monoclinic Cd3Hg3TeS3Se2 (space group Cm) was studied in DFT-r2SCAN, where its E_form equals -0.5 eV atom⁻¹. orthorhombic CaAg2AlSe4 (space group I222) was studied in PET-OMat-S (machine-learned potential), where its E_form equals -0.8 eV atom⁻¹. Within SevenNet-0 (machine-learned potential), tetragonal Sc2PtAl4Pb2 (space group I4/mmm) is found to have an E_form of -0.6 eV atom⁻¹. rhombohedral Na2MgHgF6 (space group R3) (R3 ordered phase, 77% dissimilar pairs) was studied in DFT-HSE06, where its E_form equals -2.7 eV atom⁻¹. SrCoHgGa2 (space group P4/mmm) was studied in SevenNet-0 (machine-learned potential), where its E_form equals -0.3 eV atom⁻¹. Within DFT-r2SCAN, cubic H8As2ClF (space group F-43m) is found to have an E_form of -0.2 eV atom⁻¹. orthorhombic La4SbSe2S (space group Fmmm) was studied in DFT-r2SCAN, where its E_form equals -2.1 eV atom⁻¹. tetragonal W2RuCo (space group P4/mmm) was studied in PET-OMat-S (machine-learned potential), where its E_form equals 0.1 eV atom⁻¹.